Calculated properties

crystal & system & functional & remark & result \\
\hline
gas-phase reaction NbMe5 → NbMe4 + Me & - & a collision-limit estimate on PBE0-D3(BJ) & not checked against measurements & log₁₀ of the upper-bound high-pressure-limit rate coefficient in s⁻¹ at 200 °C -1.6; log₁₀ of the upper-bound high-pressure-limit rate coefficient in s⁻¹ at 300 °C 1.9; log₁₀ of the upper-bound high-pressure-limit rate coefficient in s⁻¹ at 400 °C 4.4 \\
gas-phase reaction ReCp(CO)2(PMe3) → ReCp(CO)2 + PMe3 & - & a collision-limit estimate on CCSD(T)//PBE0-D3(BJ) & not checked against measurements & log₁₀ of the upper-bound high-pressure-limit rate coefficient in s⁻¹ at 200 °C -13.4; log₁₀ of the upper-bound high-pressure-limit rate coefficient in s⁻¹ at 300 °C -7.7; log₁₀ of the upper-bound high-pressure-limit rate coefficient in s⁻¹ at 400 °C -3.7 \\
gas-phase reaction PtCl2(cod) → PtCl2 + cod & cod: 1,5-cyclooctadiene & a collision-limit estimate on ωB97M(2)//PBE0-D3(BJ) & not checked against measurements; spin-orbit coupling is treated only roughly & log₁₀ of the upper-bound high-pressure-limit rate coefficient in s⁻¹ at 200 °C -18.2; log₁₀ of the upper-bound high-pressure-limit rate coefficient in s⁻¹ at 300 °C -11.7; log₁₀ of the upper-bound high-pressure-limit rate coefficient in s⁻¹ at 400 °C -7.1 \\
the gas-phase reaction In(OH) → In + OH & - & a collision-limit estimate on r²SCAN-D4//PBE0-D3(BJ) & not checked against measurements; spin-orbit coupling is treated only roughly & log₁₀ of the upper-bound high-pressure-limit rate coefficient in s⁻¹ at 200 °C -27.4; log₁₀ of the upper-bound high-pressure-limit rate coefficient in s⁻¹ at 300 °C -20.0; log₁₀ of the upper-bound high-pressure-limit rate coefficient in s⁻¹ at 400 °C -14.8 \\
the gas-phase reaction Ni(CO)3(NH3) → Ni(CO)3 + NH3 & - & a collision-limit estimate on CCSD(T)//PBE0-D3(BJ) & not checked against measurements; the program warned about an electronic state & log₁₀ of the upper-bound high-pressure-limit rate coefficient in s⁻¹ at 200 °C 9.0; log₁₀ of the upper-bound high-pressure-limit rate coefficient in s⁻¹ at 300 °C 10.4; log₁₀ of the upper-bound high-pressure-limit rate coefficient in s⁻¹ at 400 °C 11.4 \\
gas-phase reaction SiH3I → SiH3 + I & - & a collision-limit estimate on ωB97M-V//PBE0-D3(BJ) & not checked against measurements & log₁₀ of the upper-bound high-pressure-limit rate coefficient in s⁻¹ at 200 °C -16.7; log₁₀ of the upper-bound high-pressure-limit rate coefficient in s⁻¹ at 300 °C -10.9; log₁₀ of the upper-bound high-pressure-limit rate coefficient in s⁻¹ at 400 °C -6.9 \\
the gas-phase reaction TiCl3(OMe) → TiCl3 + OMe & - & a collision-limit estimate on PBE0-D3(BJ) & not checked against measurements & log₁₀ of the upper-bound high-pressure-limit rate coefficient in s⁻¹ at 200 °C -22.5; log₁₀ of the upper-bound high-pressure-limit rate coefficient in s⁻¹ at 300 °C -15.3; log₁₀ of the upper-bound high-pressure-limit rate coefficient in s⁻¹ at 400 °C -10.3 \\
gas-phase reaction Zn(hmds)2 → Zn(hmds) + hmds & hmds: bis(trimethylsilyl)amido & a collision-limit estimate on r²SCAN-D4//PBE0-D3(BJ) & not checked against measurements & log₁₀ of the upper-bound high-pressure-limit rate coefficient in s⁻¹ at 200 °C -20.9; log₁₀ of the upper-bound high-pressure-limit rate coefficient in s⁻¹ at 300 °C -13.5; log₁₀ of the upper-bound high-pressure-limit rate coefficient in s⁻¹ at 400 °C -8.3 \\
gas-phase reaction [LaEt3]2 → 2 LaEt3 & - & a collision-limit estimate on ωB97M(2)//PBE0-D3(BJ) & not checked against measurements & log₁₀ of the upper-bound high-pressure-limit rate coefficient in s⁻¹ at 200 °C -3.8; log₁₀ of the upper-bound high-pressure-limit rate coefficient in s⁻¹ at 300 °C 0.1; log₁₀ of the upper-bound high-pressure-limit rate coefficient in s⁻¹ at 400 °C 2.9 \\
gas-phase reaction TeClBr → TeCl + Br & - & a collision-limit estimate on ωB97M(2)//PBE0-D3(BJ) & not checked against measurements; spin-orbit coupling is treated only roughly & log₁₀ of the upper-bound high-pressure-limit rate coefficient in s⁻¹ at 200 °C -7.0; log₁₀ of the upper-bound high-pressure-limit rate coefficient in s⁻¹ at 300 °C -3.1; log₁₀ of the upper-bound high-pressure-limit rate coefficient in s⁻¹ at 400 °C -0.4 \\
gas-phase reaction Zr(OMe)4(OMe2) → Zr(OMe)4 + Me2O & - & a collision-limit estimate on ωB97M(2)//PBE0-D3(BJ) & not checked against measurements & log₁₀ of the upper-bound high-pressure-limit rate coefficient in s⁻¹ at 200 °C 12.2; log₁₀ of the upper-bound high-pressure-limit rate coefficient in s⁻¹ at 300 °C 13.1 \\
the gas-phase reaction TaF4(OiPr) → TaF3(OiPr) + F & - & a collision-limit estimate on r²SCAN-D4//PBE0-D3(BJ) & not checked against measurements & log₁₀ of the upper-bound high-pressure-limit rate coefficient in s⁻¹ at 200 °C -47.7; log₁₀ of the upper-bound high-pressure-limit rate coefficient in s⁻¹ at 300 °C -36.3; log₁₀ of the upper-bound high-pressure-limit rate coefficient in s⁻¹ at 400 °C -28.4 \\
gas-phase reaction Ga(hmds)3 → Ga(hmds)2 + hmds & hmds: bis(trimethylsilyl)amido & a collision-limit estimate on r²SCAN-D4//PBE0-D3(BJ) & not checked against measurements & log₁₀ of the upper-bound high-pressure-limit rate coefficient in s⁻¹ at 200 °C -15.4; log₁₀ of the upper-bound high-pressure-limit rate coefficient in s⁻¹ at 300 °C -8.5; log₁₀ of the upper-bound high-pressure-limit rate coefficient in s⁻¹ at 400 °C -3.6 \\
gas-phase reaction ZrCl3(OEt) → ZrCl3 + OEt & - & a collision-limit estimate on ωB97M-V//PBE0-D3(BJ) & not checked against measurements & log₁₀ of the upper-bound high-pressure-limit rate coefficient in s⁻¹ at 200 °C -33.9; log₁₀ of the upper-bound high-pressure-limit rate coefficient in s⁻¹ at 300 °C -24.6; log₁₀ of the upper-bound high-pressure-limit rate coefficient in s⁻¹ at 400 °C -18.1 \\
gas-phase reaction SiCl2(PH3) → SiCl2 + PH3 & - & a collision-limit estimate on ωB97M(2)//PBE0-D3(BJ) & not checked against measurements; at the collision or kT/h limit & log₁₀ of the upper-bound high-pressure-limit rate coefficient in s⁻¹ at 200 °C 13.0; log₁₀ of the upper-bound high-pressure-limit rate coefficient in s⁻¹ at 300 °C 13.1; log₁₀ of the upper-bound high-pressure-limit rate coefficient in s⁻¹ at 400 °C 13.1 \\
gas-phase reaction [Sc(SMe)3]2 → 2 Sc(SMe)3 & - & a collision-limit estimate on PBE0-D3(BJ) & not checked against measurements & log₁₀ of the upper-bound high-pressure-limit rate coefficient in s⁻¹ at 200 °C -9.3; log₁₀ of the upper-bound high-pressure-limit rate coefficient in s⁻¹ at 300 °C -4.0; log₁₀ of the upper-bound high-pressure-limit rate coefficient in s⁻¹ at 400 °C -0.3 \\
gas-phase reaction Fe(acnac)3 → Fe(acnac)2 + acnac & acnac: 4-methylamino-3-penten-2-onato & a collision-limit estimate on PBE0-D3(BJ) & not checked against measurements; the functionals disagree widely; a ground state's spin is unsure & log₁₀ of the upper-bound high-pressure-limit rate coefficient in s⁻¹ at 200 °C 8.1; log₁₀ of the upper-bound high-pressure-limit rate coefficient in s⁻¹ at 300 °C 10.8; log₁₀ of the upper-bound high-pressure-limit rate coefficient in s⁻¹ at 400 °C 12.7 \\
gas-phase reaction Cr(C2H4)(CO)5 → Cr(C2H4)(CO)4 + CO & - & a collision-limit estimate on ωB97M(2)//PBE0-D3(BJ) & not checked against measurements & log₁₀ of the upper-bound high-pressure-limit rate coefficient in s⁻¹ at 200 °C 1.4; log₁₀ of the upper-bound high-pressure-limit rate coefficient in s⁻¹ at 300 °C 4.4; log₁₀ of the upper-bound high-pressure-limit rate coefficient in s⁻¹ at 400 °C 6.4 \\
gas-phase reaction BMe2I → BMeI + Me & - & a collision-limit estimate on CCSD(T)//PBE0-D3(BJ) & not checked against measurements & log₁₀ of the upper-bound high-pressure-limit rate coefficient in s⁻¹ at 200 °C -28.7; log₁₀ of the upper-bound high-pressure-limit rate coefficient in s⁻¹ at 300 °C -20.4; log₁₀ of the upper-bound high-pressure-limit rate coefficient in s⁻¹ at 400 °C -14.6 \\
gas-phase reaction Ru(dmp)3 → Ru(dmp)2 + dmp & dmp: 3-dimethylaminopropyl & a collision-limit estimate on ωB97M(2)//PBE0-D3(BJ) & not checked against measurements & log₁₀ of the upper-bound high-pressure-limit rate coefficient in s⁻¹ at 200 °C -0.1; log₁₀ of the upper-bound high-pressure-limit rate coefficient in s⁻¹ at 300 °C 3.6; log₁₀ of the upper-bound high-pressure-limit rate coefficient in s⁻¹ at 400 °C 6.2 \\
the gas-phase reaction BiH2(SiMe3) → BiH2 + SiMe3 & - & a collision-limit estimate on PBE0-D3(BJ) & not checked against measurements & log₁₀ of the upper-bound high-pressure-limit rate coefficient in s⁻¹ at 200 °C -7.0; log₁₀ of the upper-bound high-pressure-limit rate coefficient in s⁻¹ at 300 °C -2.7; log₁₀ of the upper-bound high-pressure-limit rate coefficient in s⁻¹ at 400 °C 0.3 \\
gas-phase reaction SiH2Br2 → SiHBr2 + H & - & a collision-limit estimate on r²SCAN-D4//PBE0-D3(BJ) & not checked against measurements & log₁₀ of the upper-bound high-pressure-limit rate coefficient in s⁻¹ at 200 °C -21.9; log₁₀ of the upper-bound high-pressure-limit rate coefficient in s⁻¹ at 300 °C -15.1; log₁₀ of the upper-bound high-pressure-limit rate coefficient in s⁻¹ at 400 °C -10.3 \\
the gas-phase reaction AsH2(tBu) → AsH2 + tBu & - & a collision-limit estimate on CCSD(T)//PBE0-D3(BJ) & not checked against measurements & log₁₀ of the upper-bound high-pressure-limit rate coefficient in s⁻¹ at 200 °C -7.6; log₁₀ of the upper-bound high-pressure-limit rate coefficient in s⁻¹ at 300 °C -2.9; log₁₀ of the upper-bound high-pressure-limit rate coefficient in s⁻¹ at 400 °C 0.3 \\
gas-phase reaction AlMe3(NH3) → AlMe3 + NH3 & - & a collision-limit estimate on ωB97M-V//PBE0-D3(BJ) & not checked against measurements & log₁₀ of the upper-bound high-pressure-limit rate coefficient in s⁻¹ at 200 °C 7.0; log₁₀ of the upper-bound high-pressure-limit rate coefficient in s⁻¹ at 300 °C 8.8; log₁₀ of the upper-bound high-pressure-limit rate coefficient in s⁻¹ at 400 °C 10.0 \\